Computed values

[r2SCAN] LaBe2H7 [R-3]: calculated band-gap energy = 3.46 eV
[r2SCAN] Na4Pd9Sn3 [Pm-3m]: average volume per atom = 17.3 Å^3/atom
[HSE06] cubic Ag2O [Pn-3m]: enthalpy of formation = -0.06 eV atom⁻¹; vs experimental value: formation enthalpy -30.56 kJ/mol, or -0.1056 eV/atom (298 K)
[HSE06] KO7ScTa2 [I-4m2]: total magnetic moment per atom = 0.00 Bohr magnetons per atom
[r2SCAN] Mn6Au2Sn [P4/mmm]: total magnetic moment per atom = 0.47 Bohr magnetons per atom
[a learned potential, on a structure that the potential relaxed and DFT didn't] cesium tellurite [P31m]: volume after relaxation with a machine-learning interatomic potential instead of DFT = 23.83 Å^3/atom, energy of formation ΔE_f from a machine-learned interatomic potential at the geometry optimized with that potential rather than DFT = -1.626 eV atom⁻¹, MLP-predicted formation energy with respect to competing phases for a structure relaxed by the MLP only, without DFT = 60 meV/atom
[r2SCAN+rVV10] Al2Cl4Li2SSe [P-1]: average volume per atom = 21.7 Å^3/atom
[r2SCAN] FeMnSb2 [P-3m1]: calculated band-gap energy = 0.00 eV